Computed values

Compound & Symmetry & Functional & Mean separation ⟨d⟩ between ruthenium and its 6 closest neighbors [Å] & Mean separation ⟨d⟩ between iridium and its 6 closest neighbors [Å] \\
\hline
iridium ruthenium selenide IrRuSe4 & P21/c & DFT-PBEsol & 2.451 & 2.481 \\